Computed values

According to DFT (PBE), Ti₂MoIr₃Ga₃ in P6₃/mmc (spin-paired calculation) has a calculated VBM–CBM gap of 0.0 eV.

According to HSE06 hybrid DFT, RhSeI in F-43m has a calculated E_g^dir of 1.84 eV.

At the r2SCAN meta-GGA level, K₂HfZr₃O₉ in R3m shows a formation enthalpy of -3.3 eV atom⁻¹.

According to r2SCAN meta-GGA, M-YTaO4 in C2/c has a bulk modulus B of 163 GPa.

According to r2SCAN+rVV10, silver tetrafluoroaurate (AgAuF₄) in I4/mcm has a shear modulus of elasticity of 16 GPa and a Young's modulus of 45 GPa.

According to r2SCAN meta-GGA, PbBiCuFe₂S₆ in Cm has a mass per unit volume of 5.46 g/cm³, an energy above the convex hull of competing phases of 38 meV per atom and an atomisation energy per atom of 3.78 eV atom⁻¹.

At the r2SCAN meta-GGA level, Mo5B2P in I4/mcm shows a mass per unit volume of 8.94 g/cm³, an energy above the convex hull of competing phases of 0 meV per atom, an atomisation energy per atom of 5.93 eV atom⁻¹ and a total density of states (TDOS) at E_F of 0.60 per eV per atom.

According to r2SCAN meta-GGA, Hf₆FeTe₂ in P6̄2m has a mass per unit volume of 12.51 g/cm³, an energy above the convex hull of competing phases of 28 meV per atom, an atomisation energy per atom of 5.67 eV atom⁻¹ and a total density of states (TDOS) at E_F of 0.51 per eV per atom.

According to r2SCAN meta-GGA, LiEuAs in Pnma has a bulk modulus B of 43 GPa.

According to r2SCAN+U, FeTiNbO₆ in P4₂nm has a formation enthalpy of -2.7 eV atom⁻¹.

According to r2SCAN meta-GGA, LiAgO₂ in Cmme has a formation enthalpy of -0.8 eV atom⁻¹.

At the r2SCAN+U level, manganous chloride (MnCl₂) in Pbcn shows a mean altermagnetic band splitting of 0.045 eV and an energy of the lowest non-altermagnetic order relative to the lowest altermagnetic order of 8.7 meV per magnetic atom.

According to r2SCAN+U, Cr₃TeBr₇ in P3m1 has a mass per unit volume of 4.46 g/cm³ and an energy above the convex hull of competing phases of 9 meV per atom.

At the r2SCAN meta-GGA level, LiCr3O8 in R3 shows a mass per unit volume of 3.24 g/cm³, an energy above the convex hull of competing phases of 71 meV per atom and an atomisation energy per atom of 4.85 eV atom⁻¹.

At the r2SCAN meta-GGA level, disilicon dinitride oxide (Si₂ON₂) in Pnma shows a shear modulus of elasticity of 70 GPa and a Young's modulus of 150 GPa. Measurements on Si2ON2 (Cmc21) find a shear modulus of 92 GPa (ceramic, hot-pressed) and a Young's modulus of 220 GPa (ceramic, hot-pressed).

At the optB86b-vdW level, rhombohedral samarium metal shows a mass per unit volume of 7.71 g/cm³, an energy above the convex hull of competing phases of 0 meV per atom and a total density of states (TDOS) at E_F of 1.20 per eV per atom. Experimentally, Sm (R-3m) has a density of 7.536 g/cm³ (rhombohedral).

According to r2SCAN meta-GGA, Sc₂Fe₂C₃ in C2/m has a highest magnetic moment on any atom of 1.52 μ_B, a magnetization of 0.00 T, a magnitude of the spin polarization at the Fermi level of 0.0 % and an energy gain of the FM state over the most stable alternative spin configuration of -65 meV per magnetic atom.

According to r2SCAN+rVV10, GaSbSe₃ in Pnma has a formation enthalpy of -0.5 eV atom⁻¹.

According to HSE06 hybrid DFT, magnesium thioindate (MgIn₂S₄) in Imma has a calculated E_g^dir of 1.98 eV.

At the rev-vdW-DF2 level, TlAs₄O₆Br in P6/mmm shows a mass per unit volume of 5.08 g/cm³ and an energy above the convex hull of competing phases of -2 meV per atom.

At the r2SCAN+rVV10 level, RaGeF4 in Aem2 shows a calculated VBM–CBM gap of 4.8 eV.

At the r2SCAN meta-GGA level, Na₃Fe₂S₄ in C2/c shows a highest magnetic moment on any atom of 3.38 μ_B, a magnetization of 0.00 T and an energy gain of the FM state over the most stable alternative spin configuration of -203 meV per magnetic atom.

At the r2SCAN meta-GGA level, LaBiIrO₆ in Pc shows a calculated VBM–CBM gap of 0.8 eV.

At the r2SCAN meta-GGA level, Sr₄Co₂Fe₂O₁₁ in Immm shows a formation enthalpy of -2.2 eV atom⁻¹.

According to r2SCAN+rVV10, OsPS in P21/c has a cell volume per atom of 15 Å3/atom.

According to DFT (PBE), Na₄Al₃I₁₃ in R3m has a mass per unit volume of 1.94 g/cm³, an energy above the convex hull of competing phases of 20 meV per atom and an atomisation energy per atom of 2.51 eV atom⁻¹.

At the r2SCAN+U fit to orders, mean field level, Sr2CrO4Cl in Pbcm shows a mean-field T_C from exchange constants fitted to the energies of magnetic configurations of 3 K.

At the r2SCAN meta-GGA level, dilanthanum triselenide (La₂Se₃) in P3̄m1 shows a mass per unit volume of 5.62 g/cm³, an energy above the convex hull of competing phases of 83 meV per atom and an atomisation energy per atom of 5.35 eV atom⁻¹. In the lab, La2Se3 (I-43d) shows a density of 6.32 g/cm³ and a cohesive energy of 5.11 eV per atom (heats of formation).

At the r2SCAN meta-GGA level, LuMnGa in P6̄2m shows a formation enthalpy of -0.5 eV atom⁻¹.

At the r2SCAN meta-GGA level, Na₃H₂(BH₄) in Cmc2₁ shows a mass per unit volume of 1.14 g/cm³ and an atomisation energy per atom of 2.66 eV atom⁻¹.

At the r2SCAN meta-GGA level, Cs₂LiScF₆ in Fm3̄m shows a mean energy of the filled cesium p states of -3.74 eV.

At the r2SCAN+U level, MnWCl₅ in P2 shows a highest magnetic moment on any atom of 4.39 μ_B and a magnetization of 0.00 T.